{"formula": "CuF", "sg": "I4/mmm", "xc": "r2SCAN", "net spin moment [Bohr magnetons per atom]": 0.00}
{"formula": "NbCrYO7", "sg": "R-3, rhombohedral", "xc": "r²SCAN+rVV10", "net spin moment [Bohr magnetons per atom]": 0.00}
{"formula": "Mg3SbO", "sg": "Pm-3m, cubic", "xc": "r²SCAN+rVV10", "net spin moment [Bohr magnetons per atom]": 0.00}
{"formula": "Re3Ti5Sr8O24", "sg": "P4/m, tetragonal", "xc": "r²SCAN+U", "net spin moment [Bohr magnetons per atom]": 0.00}
{"formula": "CrPtYO5", "sg": "P212121, orthorhombic", "xc": "r²SCAN+U", "net spin moment [Bohr magnetons per atom]": 0.00}
{"formula": "copper(II) chloride", "sg": "P21/c, monoclinic", "xc": "r²SCAN+U", "net spin moment [Bohr magnetons per atom]": 0.00}
{"formula": "GaVSi2", "sg": "P4/nmm, tetragonal", "xc": "r2SCAN", "net spin moment [Bohr magnetons per atom]": 0.00}
{"formula": "LaSbTe3", "sg": "Cmcm, orthorhombic", "xc": "r²SCAN+rVV10", "net spin moment [Bohr magnetons per atom]": 0.00}
{"formula": "AgCs", "sg": "I41md, tetragonal", "xc": "r2SCAN", "net spin moment [Bohr magnetons per atom]": 0.00}
{"formula": "Ga2Nb3LaB4", "sg": "C2/m, monoclinic", "xc": "r2SCAN", "net spin moment [Bohr magnetons per atom]": 0.00}
{"formula": "ReFeSi", "sg": "Ama2", "xc": "r2SCAN", "remark": "the magnetic order is undecided", "net spin moment [Bohr magnetons per atom]": 0.43}
{"formula": "TiTaF7", "sg": "Cm", "xc": "r²SCAN+U+rVV10", "net spin moment [Bohr magnetons per atom]": 0.00}